DFT results

scandium manganese germanide (ScMnGe) (P4/nmm) was studied in PBEsol, where its bulk modulus equals 118 GPa.
Within PBEsol, the Co-Pt-Ni compound CoPtNi₆ (P6̄m2) is found to have a bulk modulus of 236 GPa.
Within SevenNet-l3i5 (machine-learned potential), PtPdGeSi (Pm) is found to have a volume of 16.1 Å³ per atom.
Within vdW-DF-C09, iridium platinum germanide (IrPt₂Ge₄) (C2/m) is found to have a computed band gap of 0.00 eV.
Within HISS, cesium iron selenide (Cs₂FeSe₂) (Ibam) (remark: doubtful) is found to have a hole mass (harmonic mean over directions) of 0.744 m_e.
C12H4N2Te2 (P-1) was studied in r2SCAN+D3(BJ), where its volume equals 13.9 Å³ per atom.
As measured, BiSeI (Pnma) has an optical gap of 1.28 eV (optical absorption). Within HSE06+D3, BiSeI (P21/m) is found to have a computed band gap of 1.92 eV.
indium orthotantalate (P2₁2₁2) was studied in r²SCAN, where its computed band gap equals 3.41 eV.